We ran evGW0@r2SCAN on Ba4Ge3HfO12 (space group P4/mmm) and found that its theoretical band gap is 3.75 eV. We ran PBEsol+DMFT on LaRuBN (space group P4/nmm) and found that its theoretical band gap is 0.00 eV. When CdCuInMgSe4 (space group Cm) is calculated with HSE12s, the theoretical band gap is 1.15 eV. When Cu2NiSiO4 (space group P2/m) (-0.8% uniaxial strain along [001]) is calculated with GW (G0W0 from HSE06), the theoretical band gap is 3.41 eV. When Cu2PbSeTe2 (space group Cmc21) is calculated with HSE06 hybrid DFT, the theoretical band gap is 0.00 eV. We ran PBE0 on Pb2GaNbO6 (space group P4/mmm) and found that its theoretical band gap is 2.88 eV. We ran r2SCAN+D3(BJ)-ATM+SOC on Al7P4Sb3 (space group R3m) and found that its theoretical band gap is 0.31 eV. When Pb3S3TeZn (space group R3m) is calculated with DFT (PBEsol), the theoretical band gap is 0.71 eV. When CdCu (space group P-6m2) is calculated with HSE06 hybrid DFT, the theoretical band gap is 0.00 eV. We ran HSE12s+SOC on BaIr2Cu (space group R3m) (-3.6% biaxial strain in the (0001) plane) and found that its theoretical band gap is 0.00 eV. We ran evGW0@PBEsol on CsNbTe4Tl2 (space group I-42m) and found that its theoretical band gap is 2.67 eV. We ran HSE06 hybrid DFT on C2NaSe2 (space group C2/m) and found that its theoretical band gap is 1.35 eV. We ran LDA+U on titanium(IV) oxide(B) (+2.25% shear strain between [001] and [010]) and found that its theoretical band gap is 3.09 eV. In the lab, TiO2 (TiO2 (B), C2/m) shows a band gap of 3.0 eV (n-type). When Mg5Sb4Sr (space group P-3m1) is calculated with vdW-DF, the theoretical band gap is 0.46 eV. When ordered BaTeSe1.5S0.5 (space group Fmm2) is calculated with HSE06 hybrid DFT, the theoretical band gap is 0.00 eV. We ran rev-vdW-DF2 on NbRuTa2 (space group P4/mmm) and found that its theoretical band gap is 0.00 eV.